initially clean Al(110) with 1.1 F atoms added per nm², recoil ejection of AlF from the surface, 2.492 eV of recoil energy imparted along the outward normal to the entire AlF moiety, attached via 7 Al–Al bonds with its Al lying 1.68 Å beneath the topmost atom, 0.90 nm² simulation cell, 0 K, single run by r2SCAN molecular dynamics -> force pulling the AlF back (at 16.52 fs) 1.11 eV/Å, force pulling the AlF back (at 35.39 fs) 1.20 eV/Å, force pulling the AlF back (at 58.28 fs) 0.93 eV/Å, force pulling the AlF back (at 84.43 fs) 0.66 eV/Å, force pulling the AlF back (at 120.39 fs) 0.40 eV/Å